Al$_{4}$GeS$_{7}$ (Pmn2$_{1}$), hole-type charge carriers by HSE06 + SOC → Seebeck coefficient (1e+18 cm⁻³ doping, 600 K) 773 uV/K, Seebeck coefficient (1e+19 cm⁻³ doping, 600 K) 574 uV/K, Seebeck coefficient (1e+20 cm⁻³ doping, 600 K) 376 uV/K, Seebeck coefficient (1e+21 cm⁻³ doping, 600 K) 172 uV/K
K3ReO2(CN)4 (P-1), holes by HSE06 + SOC (remark: The holes are so heavy that they may hop rather than move in bands, which the calculation assumes) → largest ratio of power factor to scattering time at room temperature 3.3 ×10¹⁰ W/(m K² s), largest ratio of power factor to scattering time at 600 K 2.0 ×10¹⁰ W/(m K² s), largest ratio of power factor to scattering time at 900 K 1.4 ×10¹⁰ W/(m K² s)
Sr2GaVO6 (Fm-3m) by r2SCAN → vibrational frequency with the highest IR intensity 194 1/cm, IR intensity of the most intense mode 7744 km/mol, combined IR intensity of all vibrational modes 15430 km/mol, highest polar LO phonon frequency 745 1/cm
CuAlSiSe4 (I-4), at 300 K by r2SCAN → 50% quantile of the κ$_{L}$-weighted phonon frequency distribution for a 100 nm grain size 47 1/cm, 90% quantile of the κ$_{L}$-weighted phonon frequency distribution for a 100 nm grain size 97 1/cm
Ga$_{6}$Ca$_{5}$O$_{14}$ (Cmc2$_{1}$), calculated at 300 K by r2SCAN → median free path ℓ of the phonons that carry heat 27 nm, thermal-conductivity-weighted median phonon group velocity 3.1 km/s, median lifetime of the phonons responsible for heat conduction 6.7 ps
ZnHf$_{5}$Sb$_{3}$ (P6$_{3}$/mcm) by r2SCAN → vibrational free energy at 50 K 24 meV atom⁻¹, vibrational free energy at 100 K 19 meV atom⁻¹, vibrational free energy at 200 K -4 meV atom⁻¹, vibrational free energy at 298 K -39 meV atom⁻¹, vibrational free energy at 600 K -189 meV atom⁻¹, vibrational free energy at 1000 K -448 meV atom⁻¹
Sr$_{2}$BaF$_{7}$ (C2/m) by r2SCAN (remark: has imaginary modes; without LO-TO splitting) → highest-frequency Γ mode without LO–TO splitting 333 1/cm
Co$_{2}$As$_{2}$O$_{7}$ (cobalt pyroarsenate) (Cm) by r2SCAN+U → upper limit of the phonon spectrum 1010 1/cm, highest longitudinal-optic mode frequency at the Brillouin zone centre 1010 1/cm, mean phonon frequency 386 1/cm, Debye temperature θ$_{D}$ from the average phonon frequency 741 K, widest phononic band gap 211 1/cm, energy of zero-point lattice vibrations 71.8 meV atom⁻¹
Sn$_{2}$CuAs$_{3}$ (Cc), calculated at 600 K by r2SCAN+rVV10 → median free path ℓ of the phonons that carry heat 80 nm, thermal-conductivity-weighted median phonon group velocity 2.1 km/s, median lifetime of the phonons responsible for heat conduction 36 ps
FeCuBi$_{2}$O$_{6}$ (R3) by r2SCAN+U → spontaneous polarization P$_{s}$ 88.6 μC cm⁻², upper bound on the polarization switching barrier 52.0 meV atom⁻¹, upper bound on the polar well depth 25.5 meV atom⁻¹, upper bound on the theoretical polarization switching field 23.0 MV/cm, energy difference ΔE (non-polar reference minus polar structure) 25.5 meV atom⁻¹
Ba11In6O3 (I4/mcm) by r2SCAN → upper limit of the phonon spectrum 284 1/cm, mean phonon frequency 93 1/cm, Debye temperature θ$_{D}$ from the average phonon frequency 179 K, widest phononic band gap 8 1/cm, energy of zero-point lattice vibrations 17.3 meV atom⁻¹, specific isochoric heat capacity c$_{v}$ at T = 298 K 0.217 kJ/(kg K)
Bi$_{2}$Mg$_{2}$Ba (P$\bar{3}$m1) by r2SCAN+rVV10 → mean onsite force constant of the barium atoms 56 N/m, mean onsite force constant of the magnesium atoms 58 N/m, mean onsite force constant of the bismuth atoms 83 N/m